Computed values

formula  space group  case  method  remark  surface energy per unit area [J/m²]
Sr2In2O5(100) surface  #12  t_film = 19.2 Å  DFT (r2SCAN)  -  0.7
Ti4In(010) surface  #71  t_film = 7.8 Å  BLYP  doubtful: it includes the strain energy of another functional's geometry  1.3
YPdZn(10-10) surface  #189  t_film = 6.2 Å  WC  doubtful: it includes the strain energy of another functional's geometry  1.7
YAu6Al(010) surface  #12  t_film = 10.8 Å  SG4  doubtful: it includes the strain energy of another functional's geometry  1.2
Au8Al(101) surface  #139  t_film = 14.4 Å  EAM (force field)  -  1.1
CoPt  P4/nmm  (001) surface, 7.2 Å film  DFT (LDA)  doubtful: it includes the strain energy of another functional's geometry  2.4
MgBe2Te3(010) surface  #9  t_film = 6.3 Å  PET-OMat-S+D3(BJ) (machine-learned potential)  -  0.6
Mg7Zn2Al2(010) surface  #12  t_film = 8.2 Å  DFT (r2SCAN)  -  0.9
CaMg2S3(010) surface  #71  t_film = 13.5 Å  DFT-PBEsol  -  0.4
YMn4Si2(110) surface  #65  t_film = 14.7 Å  HISS  doubtful: it includes the strain energy of another functional's geometry  2.6
RhCu8(110) surface  #139  t_film = 5.4 Å  DFT (r2SCAN)  -  1.8
Ag2GeSSe2  Cmc21  (100) surface, 18.2 Å film  hybrid DFT (HSE06)  -  0.1